We ran DFT-PBEsol on a F-on-O substitution in m-hafnium(IV) oxide (threefold O site, charge -1) and found that its distance between F and its nearest Hf neighbour is 2.15 Å, its F–Hf distance to the 2nd nearest Hf atom is 2.17 Å, its separation between fluorine and its 3rd closest neighbouring hafnium atom is 2.27 Å, its distance between F and its nearest O neighbour is 2.47 Å and its F–O distance to the 2nd nearest O atom is 2.53 Å.